Simulation summary

DFT-PBE predicts that MgPt2Cu in Fm-3m, No. 225 has a Cu d-band centre (occupied states only) of -2.07 eV.
DFT (r2SCAN) gives Ho3Cu4Ge4 in Immm a Cu d-band centre (occupied states only) of -3.36 eV.
DFT (r2SCAN) predicts that Pd2PtCu in P4/mmm, No. 123 has a Cu d-band centre (occupied states only) of -2.16 eV.